1. NaYIr5Ag5 in Cmm2, at 9 gigapascals: GGA-PBEsol cell parameter a 5.216 Å, cell parameter along the b axis 9.156 Å, cell parameter along the c axis 8.657 Å, mass density 12.95 g/cc, ⟨d_NN⟩ 2.608 Å, shortest Na–neighbor distance in the first coordination shell 2.726 Å